{"compound": "Si (elemental silicon)", "system": "substitutional lead impurity, uncharged", "method": "HSE06", "distance from Pb to Si (the 4 nearest Si) [Å]": 2.56, "stretching force constant between Pb and Si (the 4 nearest Si) [eV/Å²]": 8.0}